Calculated properties

* CrIrAl$_{2}$ (No. 225): DFT (r2SCAN) net magnetization 0.8 μB/atom
* Rb$_{2}$VF$_{5}$ (No. 71): DFT (PBEsol) net magnetization 0.2 μB/atom
* FeCo$_{4}$Pt, (10$\bar{1}$0)-cut slab, thickness t ≈ 10 Å: DFT (PBEsol) net magnetization 1.7 μB/atom
* TiFeCoSn (F-43m), (110) surface, 8.5 Å film: DFT-LDA net magnetization 0.3 μB/atom
* MgSc$_{3}$Fe$_{2}$(101) slab (No. 123), thickness t = 11.9 Å: DFT-LDA (remark: doubtful: the result may owe much to the strain of another method's geometry) net magnetization 0.3 μB/atom
* U2RuC2 (I4/mmm), (001) surface, 18.5 Å film: DFT (r2SCAN) net magnetization 0.4 μB/atom
* Eu$_{2}$PI (No. 166): DFT (r2SCAN) net magnetization 3.5 μB/atom
* γ-MnO$_{2}$(001) slab (No. 12), thickness t = 6.0 Å: hybrid DFT (HSE06) (remark: not the ground state) net magnetization 1.0 μB/atom